DFT results

LaY4N5 in R-3m, +2% biaxial strain in the (0001) plane by DFT (PBE) (remark: without LO-TO splitting) -> maximum zone-center phonon frequency (no LO-TO splitting) 510 cm⁻¹
ordered PtGe₀.₅Si₀.₅ in Pmc2₁, No. 26 by r2SCAN meta-GGA -> density of states N(E) averaged over approximately EF ± 0.2 eV 0.219 states/eV per atom
CrFeSe₂ in P-4m2, No. 115 by rev-vdW-DF2 -> density of states N(E) averaged over approximately EF ± 0.2 eV 0.507 states/eV per atom, Fermi velocity averaged over the Fermi surface 2.794 10⁵ m/s, spin polarization around the Fermi energy 2.46 %, largest local magnetic moment (spin contribution) 1.643 Bohr magnetons
GeHfNi in F-43m, No. 216, on the lattice of HfNiSn by WC -> largest local magnetic moment (spin contribution) 0.000 Bohr magnetons